{"formula": "bare noncrystalline HfO2", "case": "bis(ethylbenzene)molybdenum adsorbed, supercell area of 1.19 nm²", "xc": "r2SCAN+rVV10", "remark": "crowded by its periodic images; one patch of a glass that a learned potential made", "change in the cell's dipole moment on adsorption (positive if its positive end points outward) [e Å]": 0.72, "zero-point correction to the adsorption energy [eV]": 0.04, "harmonic entropy of adsorption (250 °C, 1 bar) [J/(mol K)]": -209}